## Pca2₁ HfO2 with 6.25% Ce on the cation sites, (001) film at +2% biaxial strain, one quasi-random Hf30Ce2O64 cell
PBEsol results
remark: not checked against measurements
orientationally averaged static dielectric constant, clamped cell: 26.2
static dielectric constant perpendicular to the film plane at constant strain: 26.0
average high-frequency dielectric constant ε∞: 5.32
κ along the long axis a (static, fixed strain): 22.5
low-frequency dielectric constant along [010], clamped cell: 30.1
static dielectric constant along the polar c axis at fixed strain: 26.0

## Si–Ge oxidation by H2O2(aq) in SiGe modeled as the Si(GeH3)(OH)2-GeH3 cluster, 3 further explicit waters, etchant at 1 mol/L, multistep oxidation
DLPNO-CCSD(T)/CBS//B3LYP-D4 plus ωB97M-V/SMD solvation results
remark: this method missed its lab check
G(reactant complex) − G(separated reactants) at 25 °C: 25.1 kJ/mol
Gibbs energy of activation for TS1 measured from the separated reactants (Si-O formation and H transfer, 25 °C): 79.9 kJ/mol
Gibbs free energy of the intermediate (adduct) relative to the separated reactants at 25 °C: 77.1 kJ/mol
Gibbs energy of the second transition state relative to the separated reactants (Ge-O forms, Si-Ge breaks, O-O breaks and 2 H transfers, 25 °C): 97.4 kJ/mol
free energy of the product complex with respect to the isolated reactants at 25 °C: -456.5 kJ/mol

## Ge(110) covered with hydrogen except at the reacting site, band of the Ge-H stretch of GeH bonded to three Ge (one mode per cell) at the reacting site before the step SiH4(g) → SiH3* + H* (at two bonded surface atoms (bare Ge and bare Ge)), 1.4 nm² cell
r2SCAN+rVV10 results
mean bond length ⟨r⟩ of the stretching bonds: 1.550 Å
longitudinal Cartesian force constant between the bonded atoms: 14.3 eV/Å²

## Bi-doped monoclinic Hf0.5Zr0.5O2 (P21/c) with Bi on 12.5% of cation sites and charge-compensating vacancies on 3.12% of O sites, stress-free, one quasi-random Hf14Zr14Bi4O62 cell
r2SCAN results
remark: not checked against measurements
energy relative to the polar orthorhombic Pca2_1 phase: -24.2 meV per formula unit

## a-In–Ga–Zn–O with cation ratio In:Ga:Zn = 2:2:1, In atom (bonded to 6 O at 2.05 to 2.36 Å), defect-free, quenched sample 4
LAK on r2SCAN geometries results
remark: such values missed their lab check, which had only other elements; a learned potential made the glass
¹¹⁵In NMR quadrupolar coupling parameter C_Q: 76 MHz

## 4H-SiC (P63mc) with As on 2.08% of the Si sites (1.0×10²¹ cm⁻³), periodic array of neutral dopants, site beside 4 C (quasi-cubic), at the undoped r2SCAN lattice, site symmetry 3m, no spin-orbit coupling
HSE06 on r2SCAN geometries results
remark: not checked against measurements
computed band gap Eg of the undoped host: 3.136 eV

## a random zinc-blende Zn0.833Mg0.167Se alloy
r2SCAN results
a-axis lattice constant: 5.714 Å
average Mg-Se bond length: 2.550 Å
average Se-Zn bond length: 2.460 Å

## Si(nPr)Cl3 adsorbed on amorphous SiO2 with 2.1 OSiMe3 and 2.1 OH per nm², coverage 0.69 per nm², intact
r2SCAN+rVV10 results
remark: distant slab atoms move, so it may depend on the cell's size; one small patch, and a learned potential made the glass; the surface is metastable, as it has a lower form
Bader charge on the adsorbate (net, positive for electron loss): 0.02 e
adsorption-induced vacuum level shift: 0.06 eV

## monoclinic (P21/c) Hf0.5Zr0.5O2 with Gd on 3.12% of the cation sites, Ga on 3.12% of the cation sites and compensating vacancies on 1.56% of the O sites, stress-free, one quasi-random Hf15Zr15GdGaO63 cell
r2SCAN results
remark: not checked against measurements; 4f levels left out
computed E_gap (counting any defect levels): 4.2 eV

## amorphous ternary oxide containing indium and gallium in a mole ratio of 2 to 1, O atom (neighbours Ga at 1.80 Å (which has 4 O), Ga at 1.81 Å (4 O); 1.99 Å from the defect) at an O vacancy (charge 0; the missing O was bonded to 2 In and 1 Ga; nearest metals In at 1.7 Å, In at 1.7 Å, Ga at 2.6 Å, Ga at 3.1 Å and Ga at 3.3 Å)
LAK ΔSCF on r2SCAN geometries results
remark: not checked against measurements; a learned potential made the glass; it may ionize in a larger cell
oxygen 1s core-level binding energy minus its mean value in the film without defects: -0.66 eV

## amorphous HfO2 with 6.7 F per nm², reaction Hf(hfac)* + 3 F* → Hf vacancy + HfF3(hfac)(g) at a top Hf atom (originally bonded to 5 F and 1 O), 1.19 nm² cell
rev-vdW-DF2//r2SCAN+rVV10 results
remark: not checked against measurements; a state may be metastable; one patch of a glass that a learned potential made; the surface is metastable, as it has a lower form
desorption energy of the volatile etch product: 3.60 eV

## amorphous ternary oxide containing indium and gallium in a mole ratio of 1 to 5, Ga atom (bonded to 6 O; 3.60 Å from the defect) at interstitial H (charge -1; as H on metal; nearest metals Ga at 1.7 Å, In at 2.0 Å, Ga at 3.1 Å, Ga at 3.2 Å and Ga at 3.2 Å)
LAK on r2SCAN geometries results
remark: such values missed their lab check; a learned potential made the glass; usually not the lowest form at this charge; includes a lasting rearrangement of the glass
nuclear quadrupole coupling constant C_Q of ⁷¹Ga: 11.3 MHz

## gaseous IrF3(OH), name: trifluoro(hydroxo)iridium
ωB97M-V without VV10//ωB97X-D3(BJ) results
dipole moment μ: 2.45 D

## amorphous-phase HfSiO4, reaction Hf-O + NH3 → Hf-NH2 + H-O of one molecule with one Hf-O bond, at one 2.11 Å bond picked as typical, with the attacked Hf bonded to 6 O, and the leaving O to 1 Si and 2 Hf at angles of 92° and 135° to the bond
transition-state theory on r2SCAN+rVV10 results
remark: not checked against measurements; a learned potential made the glass; other bonds change too; the search is unsure in glasses with a metal; the attacked bond doesn't fully break; no tunnelling or back reaction
log10 of the reaction rate constant k in s⁻¹ at 400 °C, starting from the molecular precursor state beside the bond: -0.7
log10 of the reaction rate per bond in s⁻¹ at 400 °C, in equilibrium with the gas at 1 bar: -7.1
log10 of the reaction rate constant k in s⁻¹ at 900 °C, starting from the molecular precursor state beside the bond: 5.3
log10 of the reaction rate per bond in s⁻¹ at 900 °C, in equilibrium with the gas at 1 bar: -1.9

## gas-phase dissociative electron attachment e⁻ + RhCp(chd) → Rh(chd) + Cp⁻, chd: 1,3-cyclohexadiene
PBE0-D3(BJ)//ωB97X-D3(BJ) results
remark: not checked against measurements
thermochemical threshold Eth(0 K): 2.73 eV

## OH-terminated amorphous Al2O3 (7.2 OH nm⁻²), reaction MoF6 → MoF5* + F* at a full inhibitor layer of bis(dimethylamino)dimethylsilane (bound by SiMe2(NMe2)2 + H* → SiC4H12N* + C2H7N; 1.8 per nm²), 1.11 nm² cell
r2SCAN+rVV10 results
remark: not checked against measurements; in the adsorbed product the ligand only bridges to the surface; one patch of a glass that a learned potential made; other bonds change too; the slab has a lower form
reaction energy with the products still adsorbed, referenced to the separated reactants: -2.53 eV

## shorted capacitor of wurtzite Al0.67Sc0.33N (0001) on Pt(111) and under Al(111), 8 cation planes thick, ordered alloy with zigzag chains of the rarer cation, fcc Pt and fcc Al strained to fit the film, abrupt single-domain model, polarized toward the top interface, at the interface that the polarization points away from
r2SCAN+rVV10 results
remark: not checked against measurements
area-normalised count of contacts from film nitrogen to electrode platinum: 10.9 per nm²
shortest contact distance between film N and electrode Pt atoms: 2.09 Å
average N(film)–Pt(electrode) bond length: 2.13 Å
area-normalised count of contacts from film scandium to electrode platinum: 14.5 per nm²
shortest contact distance between film Sc and electrode Pt atoms: 2.66 Å
average Sc(film)–Pt(electrode) bond length: 3.30 Å

## Cu_5/α-MoO3(010) (clean surface), lowest form found, unreacted with the surface
PBEsol results
remark: the same calculation in r2SCAN+rVV10 missed its lab check; may include a change of the surface itself; an atom lies within the surface
single-atom removal energy, referenced to an isolated adatom on the surface: -0.43 eV

## amorphous ternary oxide containing indium and gallium in a mole ratio of 1 to 1, O atom (neighbours Ga at 1.96 Å (which has 5 O), In at 2.10 Å (6 O), In at 2.27 Å (5 O), In at 2.37 Å (4 O); 2.84 Å from the defect) at an O vacancy (charge +1; the missing O was bonded to 2 In and 1 Ga; nearest metals In at 2.0 Å, Ga at 3.1 Å, In at 3.1 Å, Ga at 3.2 Å and Ga at 3.2 Å)
LAK on r2SCAN geometries results
remark: not checked against measurements; a learned potential made the glass; this form is never the stable one in HSE06
oxygen-17 isotropic hyperfine coupling (HFC): -69.4 MHz
oxygen-17 principal hyperfine parameter A of smallest magnitude: -60.2 MHz
principal ¹⁷O HFCC (middle in magnitude): -60.4 MHz
¹⁷O hyperfine principal value (largest in magnitude): -87.5 MHz

## the reaction MoF6* → MoF5* + F* on Si-terminated tetragonal MoSi2(112) precovered with 16.9 Si per nm², 1.24 nm² cell
rev-vdW-DF2 results
remark: this method missed its lab check on clean surfaces' barriers; the surface itself rearranges; the layer rearranges into a lower form than its reference; an adsorbed state may be short-lived; a ligand has nearly left the adsorbed molecule; the layer has a lower arrangement that the search missed; counts from the reactant's rearranged layer; only an estimate, as no saddle converged; further bonds break past the saddle
reverse barrier height, Eb,rev, from products at infinite separation on the surface: 0.70 eV

## tetragonal (P42/nmc) Hf0.5Zr0.5O2 with Al on 12.5% of the cation sites and compensating vacancies on 3.12% of the O sites, stress-free, one quasi-random Hf14Zr14Al4O62 cell
PBEsol results
remark: the same calculation in r2SCAN+rVV10 missed its lab check; the polar phase is strongly distorted; a more distorted form of the stress-free polar phase is lower; the tetragonal cell is distorted, and is tetragonal only on average
energy relative to the polar orthorhombic Pca2_1 phase: -54.0 meV per formula unit

## the gas-phase dissociation TaCl2(OEt) → TaCl2 + OEt
r2SCAN-D4//ωB97X-D3(BJ) results
remark: not checked against measurements; a ground state's spin is unsure; a structure keeps a stray imaginary mode
BDE at 0 K: 4.93 eV

## a-In–Ga–Zn–O with cation ratio In:Ga:Zn = 1:1:4, In atom (bonded to 5 O; 3.87 Å from the defect) at interstitial H (charge +1; as a hydroxyl; nearest metals Ga at 2.5 Å, Zn at 2.5 Å, Zn at 2.5 Å, Zn at 2.6 Å and Zn at 2.9 Å)
r2SCAN results
remark: such values missed their lab check, which had only other elements; a learned potential made the glass
¹¹⁵In NMR quadrupolar coupling parameter C_Q: 247 MHz
electric field gradient asymmetry parameter: 0.51

## wurtzite AlN doped with 16.7% La on the cation sites, (0001) film at +1% biaxial strain, one quasi-random Al40La8N48 cell, uniform polarization reversal through the layered hexagonal structure
r2SCAN results
remark: not checked against measurements
barrier height for polarization switching: 399.0 meV per formula unit
ΔE between final and initial polarization states, E_final − E_initial, with dopants kept on their original sites: 10.5 meV per formula unit
c-axis spontaneous polarization, half the polarization change on switching: 117.8 μC/cm2